According to r²SCAN, Ga$_2$IrLi$_4$ (space group I4/mcm) (NM calculation) has a formation energy from the elements of -0.18 eV/atom.